{"compound": "Li₂MgTiO₄", "space_group": "P4₁22", "method": "r²SCAN", "theoretical density [g cm⁻³]": 3.51, "energy above the convex hull of competing phases [meV/atom]": -4, "atomization energy per atom [eV per atom]": 5.51}
{"compound": "ScHCl₂", "space_group": "P6₃/mmc", "method": "r2SCAN+rVV10", "volume [A^3/atom]": 17}
{"compound": "LiPtSn₄", "space_group": "I4/mcm", "method": "r²SCAN", "volume [A^3/atom]": 22}
{"compound": "Sr₂NiFeO₆", "space_group": "P4/mmm", "method": "r²SCAN", "formation enthalpy [eV per atom]": -2.0}